{"formula": "(010) monoclinic AlCa2GeAs surface", "sg": "P21/m", "case": "8.5 Å thin film", "xc": "EV93", "ionisation energy [eV]": 3.3}
{"formula": "(001) monoclinic Mo3Ta4 surface", "sg": "C2/m", "case": "14.1 Å thin film", "xc": "DFT (PBEsol)", "surface energy per unit area [J/m^2]": 3.4}
{"formula": "SrRh2As2", "sg": "I4/mmm", "case": "(101) surface, 15.2 Å film", "xc": "r2SCAN meta-GGA", "WF [eV]": 4.2}
{"formula": "monoclinic ordered AgGa2AsSe1.5S0.5", "sg": "C2", "xc": "DFT (PBEsol)", "atomic volume [A^3/atom]": 23}
{"formula": "hexagonal SnPtLu", "sg": "P-62m", "xc": "r2SCAN+SOC", "remark": "doubtful: it includes the strain energy of another functional's geometry", "ΔE_f [eV per atom]": -1.1}
{"formula": "orthorhombic Bi3Ca8AsO2", "sg": "Amm2", "xc": "EV93", "CBM effective mass [m_0]": 0.24}
{"formula": "orthorhombic Pb4SrSe5", "sg": "Immm", "xc": "HSE06 hybrid DFT", "computed smallest valence-to-conduction band gap at the same k-point [eV]": 1.418}
{"formula": "hexagonal Sn2Ga3PtY3", "sg": "P-62m", "xc": "DFT (PBEsol)", "ΔE_f [eV per atom]": -0.8}
{"formula": "C15 Cr2Ta", "case": "Li substituting for Cr, x_Li = 6.25%", "xc": "r2SCAN meta-GGA", "cell length a [Å]": 6.889, "average of the 6 shortest interatomic distances from the doping site [Å]": 2.469, "relative change in volume per atom [%]": -0.224}
{"formula": "(010) orthorhombic NiPd6Cr2 surface", "sg": "Fmmm", "case": "11.1 Å thin film", "xc": "r2SCAN meta-GGA", "remark": "not the ground state; doubtful", "surface energy per unit area [J/m^2]": 1.4}
{"formula": "Ba2CoZnN", "sg": "P4/mmm", "case": "Mg substituting for Co, 1 in 6", "xc": "optB88-vdW", "remark": "doubtful: it includes the strain energy of another functional's geometry", "ΔE_sub [eV]": 0.4}
{"formula": "La3BiSe2", "sg": "P-3m1", "case": "(10-10) surface, 7.6 Å film", "xc": "SCAN+rVV10", "remark": "doubtful: it includes the strain energy of another functional's geometry", "surface energy per unit area [J/m^2]": 1.1}